First-principles data

## oxygen-doped wurtzite Al0.75Sc0.25N (6.25% of the anion sites) with 2.08% compensating cation vacancies, zero external stress, single Al35Sc12N45O3 SQS cell, concerted ferroelectric switching via layered hexagonal geometry
DFT (r2SCAN) results
c-axis spontaneous polarization, half the polarization change on switching: 112.9 μC cm⁻²

## hexagonal wurtzite AlN, (0001) epitaxial film, biaxial strain of 0%, spatially uniform P reversal passing through hexagonal BN-like layers
DFT (LDA) results
c-axis spontaneous polarization, half the polarization change on switching: 136.0 μC cm⁻²

## Zn-doped wurtzite Al0.67Sc0.33N with 6.25% cation substitution and compensating N vacancies on 2.08% of N sites, zero external stress, single Al29Sc16Zn3N47 SQS cell, concerted ferroelectric switching via layered hexagonal geometry
DFT (r2SCAN) results
c-axis spontaneous polarization, half the polarization change on switching: 107.0 μC cm⁻²

## wurtzite GaN alloyed with Sc at 20.8% of the cation sites, zero external stress, single Ga38Sc10N48 SQS cell, concerted ferroelectric switching via layered hexagonal geometry
r2SCAN+rVV10 results
c-axis spontaneous polarization, half the polarization change on switching: 123.9 μC cm⁻²
average anion displacement relative to the cations: 1.230 Å
effective charge per anion over the polarization reversal path: -2.99 e

## wurtzite Al0.67Sc0.33N alloyed with Ga at 16.7% of the cation sites, (0001) film, -3% biaxial strain, Al24Sc16Ga8N48 SQS cell, homogeneous polarization switching via the h-BN-like structure
DFT (r2SCAN) results
c-axis spontaneous polarization, half the polarization change on switching: 130.2 μC cm⁻²

## wurtzite Al0.75Sc0.25N alloyed with Y at 12.5% of the cation sites, zero external stress, single Al30Sc12Y6N48 SQS cell, concerted ferroelectric switching via layered hexagonal geometry
r2SCAN+rVV10 results
c-axis spontaneous polarization, half the polarization change on switching: 103.1 μC cm⁻²
average anion displacement relative to the cations: 1.022 Å
effective charge per anion over the polarization reversal path: -3.03 e

## wurtzite AlN alloyed with Sc at 8.33% of the cation sites, zero external stress, single Al44Sc4N48 SQS cell, concerted ferroelectric switching via layered hexagonal geometry
r2SCAN+rVV10 results
c-axis spontaneous polarization, half the polarization change on switching: 129.3 μC cm⁻²
average anion displacement relative to the cations: 1.155 Å
effective charge per anion over the polarization reversal path: -2.98 e

## wurtzite AlN with Mg on 4.17% of the cation sites and O on 4.17% of the anion sites, zero external stress, single Al46Mg2N46O2 SQS cell, concerted ferroelectric switching via layered hexagonal geometry
DFT (PBEsol) results
c-axis spontaneous polarization, half the polarization change on switching: 130.4 μC cm⁻²

## wurtzite GaN with Sc on 50% of the cation sites, stress-free, one quasi-random Ga24Sc24N48 cell, uniform polarization reversal through the layered hexagonal structure
DFT (LDA) results
c-axis spontaneous polarization, half the polarization change on switching: 99.6 μC cm⁻²

## Zn-doped wurtzite AlN with 12.5% cation substitution and compensating N vacancies on 4.17% of N sites, zero external stress, single Al42Zn6N46 SQS cell, concerted ferroelectric switching via layered hexagonal geometry
DFT (r2SCAN) results
c-axis spontaneous polarization, half the polarization change on switching: 123.4 μC cm⁻²

## wurtzite GaN with Zn on 6.25% of the cation sites and compensating vacancies on 2.08% of the N sites, stress-free, one quasi-random Ga45Zn3N47 cell, uniform polarization reversal through the layered hexagonal structure
DFT (r2SCAN) results
c-axis spontaneous polarization, half the polarization change on switching: 130.1 μC cm⁻²

## wurtzite GaN alloyed with Sc at 50% of the cation sites, (0001) film, -1% biaxial strain, Ga24Sc24N48 SQS cell, homogeneous polarization switching via the h-BN-like structure
DFT (PBEsol) results
c-axis spontaneous polarization, half the polarization change on switching: 108.5 μC cm⁻²

## polar orthorhombic (Pca21) ZrO2, (111) film at -3% biaxial strain, uniform polarization reversal through the tetragonal structure
r2SCAN+rVV10 results
remark: not checked against measurements; the tetragonal structure is distorted
c-axis spontaneous polarization, half the polarization change on switching: 60.2 μC cm⁻²
projection of the spontaneous electric polarisation onto the film normal: 36.3 μC cm⁻²

## Hf0.5Zr0.5O2 in the polar orthorhombic Pca2_1 phase, biaxially strained (+3%) (111) film, single Hf16Zr16O64 SQS, coherent polarization reversal by exchange of the polar and nonpolar spacer layers
DFT (LDA) results
remark: not checked against measurements
c-axis spontaneous polarization, half the polarization change on switching: 48.2 μC cm⁻²

## wurtzite Al0.67Sc0.33N with Ga on 50% of the cation sites, stress-free, one quasi-random Ga24Sc16Al8N48 cell, uniform polarization reversal through the layered hexagonal structure
r2SCAN+rVV10 results
c-axis spontaneous polarization, half the polarization change on switching: 116.1 μC cm⁻²
average anion displacement relative to the cations: 1.159 Å
effective charge per anion over the polarization reversal path: -3.01 e

## wurtzite Al0.67Sc0.33N alloyed with Y at 4.17% of the cation sites, zero external stress, single Al30Sc16Y2N48 SQS cell, concerted ferroelectric switching via layered hexagonal geometry
DFT (r2SCAN) results
c-axis spontaneous polarization, half the polarization change on switching: 106.7 μC cm⁻²

## wurtzite Al0.83Sc0.17N alloyed with Y at 12.5% of the cation sites, zero external stress, single Al34Sc8Y6N48 SQS cell, concerted ferroelectric switching via layered hexagonal geometry
DFT (r2SCAN) results
c-axis spontaneous polarization, half the polarization change on switching: 110.9 μC cm⁻²

## wurtzite AlN alloyed with Ga at 33.3% of the cation sites, zero external stress, single Al32Ga16N48 SQS cell, concerted ferroelectric switching via layered hexagonal geometry
DFT (LDA) results
c-axis spontaneous polarization, half the polarization change on switching: 137.2 μC cm⁻²

## wurtzite ZnO with Mg on 33.3% of the cation sites, (0001) film at +1% biaxial strain, one quasi-random Zn32Mg16O48 cell, uniform polarization reversal through the layered hexagonal structure
DFT (r2SCAN) results
c-axis spontaneous polarization, half the polarization change on switching: 77.7 μC cm⁻²

## wurtzite Al0.75Sc0.25N with Zn on 2.08% of the cation sites and O on 2.08% of the anion sites, stress-free, one quasi-random Al35Sc12ZnN47O cell, uniform polarization reversal through the layered hexagonal structure
DFT (r2SCAN) results
c-axis spontaneous polarization, half the polarization change on switching: 117.5 μC cm⁻²

## wurtzite Al0.75Sc0.25N alloyed with Y at 8.33% of the cation sites, (0001) film, -3% biaxial strain, Al32Sc12Y4N48 SQS cell, homogeneous polarization switching via the h-BN-like structure
DFT (r2SCAN) results
c-axis spontaneous polarization, half the polarization change on switching: 126.9 μC cm⁻²

## wurtzite GaN with Gd on 8.33% of the cation sites, (0001) film at 0% biaxial strain, one quasi-random Ga44Gd4N48 cell, uniform polarization reversal through the layered hexagonal structure
DFT (PBEsol) results
c-axis spontaneous polarization, half the polarization change on switching: 126.9 μC cm⁻²

## wurtzite AlN alloyed with Y at 41.7% of the cation sites, zero external stress, single Al28Y20N48 SQS cell, concerted ferroelectric switching via layered hexagonal geometry
DFT (LDA) results
c-axis spontaneous polarization, half the polarization change on switching: 98.1 μC cm⁻²

## wurtzite GaN alloyed with B at 4.17% of the cation sites, (0001) film, +3% biaxial strain, Ga46B2N48 SQS cell, homogeneous polarization switching via the h-BN-like structure
r2SCAN+rVV10 results
c-axis spontaneous polarization, half the polarization change on switching: 125.8 μC cm⁻²
average anion displacement relative to the cations: 1.182 Å
effective charge per anion over the polarization reversal path: -3.07 e

## wurtzite AlN with Gd on 8.33% of the cation sites, (0001) film at +1% biaxial strain, one quasi-random Al44Gd4N48 cell, uniform polarization reversal through the layered hexagonal structure
DFT (PBEsol) results
c-axis spontaneous polarization, half the polarization change on switching: 121.1 μC cm⁻²

## wurtzite GaN with 25% Sc on the cation sublattice, the Sc atoms occupying only every other basal plane, Ga36Sc12N48 cell at zero stress, uniform ferroelectric switching through the h-BN-like structure
DFT (r2SCAN) results
c-axis spontaneous polarization, half the polarization change on switching: 121.8 μC cm⁻²

## wurtzite GaN alloyed with Sc at 16.7% of the cation sites, (0001) film, -1% biaxial strain, Ga40Sc8N48 SQS cell, homogeneous polarization switching via the h-BN-like structure
DFT (LDA) results
c-axis spontaneous polarization, half the polarization change on switching: 133.1 μC cm⁻²

## wurtzite AlN alloyed with Sc at 16.7% of the cation sites, (0001) film, 0% biaxial strain, Al40Sc8N48 SQS cell, homogeneous polarization switching via the h-BN-like structure
DFT (r2SCAN) results
c-axis spontaneous polarization, half the polarization change on switching: 123.5 μC cm⁻²

## wurtzite ZnO alloyed with Mg at 16.7% of the cation sites, (0001) film, 0% biaxial strain, Zn40Mg8O48 SQS cell, homogeneous polarization switching via the h-BN-like structure
r2SCAN+rVV10 results
c-axis spontaneous polarization, half the polarization change on switching: 84.1 μC cm⁻²
average anion displacement relative to the cations: 1.231 Å
effective charge per anion over the polarization reversal path: -2.00 e

## wurtzite AlN alloyed with Gd at 33.3% of the cation sites, (0001) film, 0% biaxial strain, Al32Gd16N48 SQS cell, homogeneous polarization switching via the h-BN-like structure
r2SCAN+rVV10 results
c-axis spontaneous polarization, half the polarization change on switching: 108.4 μC cm⁻²
average anion displacement relative to the cations: 1.157 Å
effective charge per anion over the polarization reversal path: -2.98 e

## wurtzite AlN alloyed with Sc at 27.1% of the cation sites, (0001) film, +1% biaxial strain, Al35Sc13N48 SQS cell, homogeneous polarization switching via the h-BN-like structure
r2SCAN+rVV10 results
c-axis spontaneous polarization, half the polarization change on switching: 109.7 μC cm⁻²
average anion displacement relative to the cations: 1.027 Å
effective charge per anion over the polarization reversal path: -3.04 e

## wurtzite Al0.67Sc0.33N alloyed with Ga at 8.33% of the cation sites, zero external stress, single Al28Sc16Ga4N48 SQS cell, concerted ferroelectric switching via layered hexagonal geometry
DFT (LDA) results
c-axis spontaneous polarization, half the polarization change on switching: 110.6 μC cm⁻²